low-density a-InGaZnO₄ (ρ = 5.24 g/cm³), O atom (neighbours Ga at 1.83 Å (which has 3 O), In at 2.15 Å (5 O), In at 2.17 Å (5 O); 2.78 Å from the defect) at an O vacancy (charge +1; the missing O was bonded to 2 Ga and 2 Zn; nearest metals Ga at 1.7 Å, Zn at 2.1 Å, Zn at 2.3 Å, Ga at 2.6 Å and Zn at 3.5 Å) | r²SCAN (remark: a learned potential made the glass; the structure isn't a minimum in HSE06; this form is never the stable one in HSE06) | Ns↑ − Ns↓ in the atom's PAW sphere: 0.007 electrons | p-projected spin density integrated over the atomic PAW sphere: 0.052 electrons